First-principles data

## O vacancy with 2 N replacing 2 neighboring O near the a-SiO2/a-InGaZnO4 interface (model 2), in the amorphous InGaZnO4, 1.3 Å away from interface 2
r2SCAN results
remark: one site in one model; shallow levels aren't counted; a nearby site is lower; a lower state of another sort isn't counted; the defect moves or rebonds away from this site; includes a wider rearrangement of the stack
stable charge with the Fermi level at the VBM of amorphous InGaZnO4: 4 e
stable charge with the Fermi level at the CBM of amorphous InGaZnO4: 0.00 e